First-principles data

Formula & Symmetry & System & Theory & Result \\
\hline
potassium gold hydride (KAuH3) & I4/mmm & - & WC & V/N 13.4 A^3/atom \\
zirconium tungsten molybdenum sulfide (ZrWMo2S8) & P-6m2 & - & r²SCAN+D3(BJ) & V/N 18.9 A^3/atom \\
intermetallic Zr2Fe2Cu & C2/c & - & HISS & electronic density of states near the Fermi level (within about 0.2 eV) 0.318 states/eV per atom \\
SrCa3S4 & Cmmm & - & BEEF-vdW & reciprocal of the direction-averaged inverse hole effective mass 0.551 m_0 \\
CsBiSSe & R3m & ε_biax = +1.6% in the (0001) plane & r2SCAN meta-GGA & average electron effective mass 0.23 m_0 \\
titanium iridium silicide (TiIrSi) & Pnma & external pressure of 15 GPa & DFT-LDA & electronic density of states near the Fermi level (within about 0.4 eV) 0.621 states/eV per atom \\
La6Bi3PS2 & C2/m & - & DFT-LDA & electronic density of states near the Fermi level (within about 0.4 eV) 0.368 states/eV per atom \\
HfZrS2Te2 & - & 2D slab, uniaxial strain εyy = +0.5%, y in-plane and ⊥ shortest lattice vector & DFT-LDA & theoretical band gap Eg 0.00 eV \\
vanadium titanium platinum sulfide (VTi2Pt2S10) & P-3m1 & - & rev-vdW-DF2 & magnetization M 0.07 μB/atom \\
indium aluminum antimonide (InAlSb2) & R3m & biaxially strained by +2% in the (0001) plane, cell otherwise fixed & rev-vdW-DF2 & lowest zone-center optical phonon frequency (negative if imaginary) 37.69 cm^-1 \\
K3InH2F4 & C2/m & - & DFT (PBEsol) & formation energy from the elements -1.91 eV/atom \\
strontium vanadium platinum oxide (Sr2VPtO6) & Fm-3m & - & r2SCAN meta-GGA & ρ 7.073 g/cc; mean NN distance 2.079 Å; unit-cell parameter a 7.861 Å; ⟨dNN⟩ (V site, 6-fold coordination) 1.884 Å \\
calcium indium aluminum selenide (CaInAlSe4) & I-4 & - & HSE06 hybrid DFT & theoretical minimum vertical band gap 3.358 eV; reciprocal of the direction-averaged inverse hole effective mass 1.340 m_0 \\
Li4NCl & R-3m & biaxially strained by +3% in the (10-10) plane, cell otherwise fixed & PBE0@PBE & theoretical minimum vertical band gap 3.545 eV \\
VBr2Cl & Ama2 & - & HSE12 & highest spin magnetic moment among all atomic sites 1.869 Bohr magnetons \\
Al4SnSb2Se & I-42m & - & DFT (PBEsol) & lowest zone-center optical phonon frequency (negative if imaginary) 60.38 cm^-1 \\
Si2S3Se & P1 & P1 ordering & r²SCAN+D3(BJ) & V/N 25.3 A^3/atom \\
Zr3PtS6Se2 & P3m1 & ε_biax = -3% in the (0001) plane & MACE-MPA-0+D3(BJ) (machine-learned potential) & V/N 21.0 A^3/atom \\
intermetallic YAgCuGa & F-43m & - & DFT (PBEsol) & elastic stiffness constant C44 5.70 GPa; Poisson's ratio (Voigt–Reuss–Hill average) 0.458; polycrystalline longitudinal sound velocity 3.718 km/s \\
Ti3Sn & Pm-3m & on the lattice of Sc3Sn & r2SCAN meta-GGA & elastic stiffness constant C12 11.24 GPa; elastic stiffness constant C44 43.08 GPa; highest spin magnetic moment among all atomic sites 1.254 Bohr magnetons; Poisson's ratio (Voigt–Reuss–Hill average) 0.059; polycrystalline longitudinal sound velocity 3.927 km/s; aggregate shear-wave velocity VS 2.688 km/s \\
intermetallic ZnCuAg3 & Cm & - & HSE06 hybrid DFT & electronic density of states near the Fermi level (within about 0.4 eV) 0.227 states/eV per atom \\
2H-niobium disulphide & - & biaxially strained by +2.25% in the (0001) plane, cell otherwise fixed & DFT-LDA & electronic density of states near the Fermi level (within about 0.2 eV) 0.999 states/eV per atom \\
intermetallic PtAg3 & P6_3/mmc & initial space group P63/mmc & SOGGA & formation energy from the elements 0.21 eV/atom \\
lithium nickel bromide (Li2NiBr5) & Cm & biaxially strained by +1.6% in the (010) plane, cell otherwise fixed & HSE06 hybrid DFT & theoretical band gap Eg 1.05 eV \\
Li2AuTaSe2S2 & Fmm2 & - & PET-MAD-S 1.6 (machine-learned potential) & bulk modulus B0 35 GPa \\
Rb2MoBr5I & I4mm & - & AM05 & electronic density of states near the Fermi level (within about 0.2 eV) 0.635 states/eV per atom; spin polarization near EF 100 %; highest spin magnetic moment among all atomic sites 1.718 Bohr magnetons \\
IrSbS & P21/c & - & PET-MAD-S 1.6 (machine-learned potential) & bulk modulus B0 129 GPa \\
intermetallic Hf2CoAl3 & Cmmm & - & PBEsol+SOC & theoretical band gap Eg 0.00 eV \\
titanium molybdenum tantalum oxide (TiMoTaO6) & P-31c & -3% strain applied along the [11-20] axis & HSE06 hybrid DFT & magnetization M 0.33 μB/atom \\
LaCe2Sn3Bi6 & C2/m & +2% uniaxial strain along [010] & r2SCAN meta-GGA & electronic density of states near the Fermi level (within about 0.4 eV) 1.374 states/eV per atom; energy relative to the unstrained structure 1.624 meV/atom; axial stress under uniaxial loading (tensile positive) 0.833 GPa \\
lithium hexafluoroplumbate(IV) (Li2PbF6) & R3 & - & PET-MAD-S 1.6 (machine-learned potential) & formation energy from the elements -2.60 eV/atom \\
Li6AsBi & P-6m2 & - & PET-OMat-S+D3(BJ) (machine-learned potential) & bulk modulus B0 33 GPa \\